DFT results

Q: What does DFT-PBEsol give for SnHgS₂ (P3̄m1)?
A: The bulk modulus is 24 GPa.

Task: estimate the DFT-HSE06 result for B20 CoSi (P213) (+1.5% uniaxial strain along [111]).
Answer: energy relative to the unstrained structure 2.249 meV atom⁻¹ and applied uniaxial stress (σ > 0 for tension) 4.271 GPa

Q: What does DFT-HSE06 give for delafossite LaCuO₂ (-1.2% equibiaxial strain in (0001))?
A: The strain perpendicular to the (0001) plane is 0.874 %.

Q: What does DFT-HSE06 give for BeAg₂I₃Br (Cm) (remark: doubtful: it includes the strain energy of another functional's geometry)?
A: The formation energy referenced to the I4̄2m phases of BeAg₂I₄ and BeAg₂Br₄ is 0.398 meV atom⁻¹.

Q: What does HSE06+D3(BJ) give for ZrOHI (R3̄m) (under 2 GPa pressure) (remark: without LO-TO splitting)?
A: The highest Γ-point phonon frequency is 1355 1/cm.

Q: What does DFT-r2SCAN give for Pd₆HfSn (Fm3̄m)?
A: The density of states within about 0.4 eV of the Fermi energy is 0.184 states/eV per atom, the Hill-averaged shear modulus G_H is 78.09 GPa, the aggregate Young's modulus Y (VRH) is 205.3 GPa, the highest Γ-point phonon frequency of the simulation cell is 219.6 1/cm, the formation energy referenced to the Pm3̄m phases of Pd₃Sn and Pd₃Hf is 17.30 meV atom⁻¹ and the Voigt-Reuss-Hill Poisson ratio ν_VRH is 0.315.

Q: What does PET-OMat-S+D3(BJ) (machine-learned potential) give for AsOF (Pna2₁) (remark: doubtful: it relaxed to a cell whose proportions differ from the given one's by over 8%; without LO-TO splitting)?
A: The highest Γ-point phonon frequency is 762 1/cm.

Task: estimate the WC result for YScCO (P6₃mc) (at the lattice parameters of YAlCO).
Answer: calculated minimum direct band gap 1.555 eV

Q: What does rVV10 give for CaSr2Br6 (R-3m)?
A: The calculated minimum direct band gap is 3.899 eV.

Q: What does PET-MAD-S 1.6 (machine-learned potential) give for Zn₃MoO₆ (R3) (-2% equibiaxial strain in (0001))?
A: The atomic volume is 10.5 Å³ per atom.

Task: estimate the LAK result for VMnGa (I4mm) (+1.5% uniaxial strain along [001], other dimensions held).
Answer: density of states within about 0.2 eV of the Fermi energy 0.927 states/eV per atom, mean Fermi velocity ⟨v_F⟩ 2.539 10⁵ m/s, energy relative to the unstrained structure 2.146 meV atom⁻¹ and applied uniaxial stress (σ > 0 for tension) 3.739 GPa

Q: What does DFT-r2SCAN give for Ga₃AlP₂Sb₂ (Cmm2) (+4.5% [001] uniaxial strain, lateral dimensions fixed) (remark: without LO-TO splitting)?
A: The highest Γ-point phonon frequency is 364 1/cm.